r²SCAN+rVV10 gives KNaY2Se4 (R-3m) an energy to give off solid Se of 3.85 eV per atom and a mass that the first step gives off as Se of 9.5 %.